Calculated properties

| formula | symmetry | functional | remark | ΔH_mix relative to GeSi3 (R3m) and SnSi3 (R3m) [meV per atom] |
|---|---|---|---|---|
| Sn2GeSi9 | Cm | WC | doubtful: it includes the strain energy of another functional's geometry | 0.028 |